Calculations on CsRbBrI (P4/mmm) with LDA (remark: doubtful: it includes the strain energy of another functional's geometry) yield a formation energy of -1.87 eV/atom.
With r2SCAN+D3(BJ), we obtain for an ultrathin sheet of NbTe5 (Cmcm) (1L) a formation energy of -0.16 eV/atom.
With GGA-PBEsol, we obtain for Pd8Zn3 (C2/m) a formation energy of -0.34 eV/atom.
Calculations on LaPdSn (P-62m) with TM (remark: doubtful: it includes the strain energy of another functional's geometry) yield a formation energy of -0.99 eV/atom.